First-principles data

Crystal & Space group & System & Theory & RPA mean reaction energy for full H$_2$ release [eV per molecule] \\
\hline
Mg$_3$Rh$_2$H$_{12}$ & R3, No. 146 & reaction: emptying_H2 & the RPA on a reaction (on r2SCAN's orbitals) & 0.37 \\